{"formula": "unsupported 8-cation-layer (101) slab cleaved from ferroelectric o-Hf₀.₅Zr₀.₅O₂ (Pca21)", "case": "-3% in-plane biaxial strain, no adsorbates, polar axis along [001], Hf and Zr on alternating planes", "xc": "r2SCAN on r2SCAN+rVV10 geometries", "remark": "not checked against measurements; it may have no barrier to the lower form; only metastable", "E_vac(P+ face) − E_vac(P− face) [eV]": -2.50}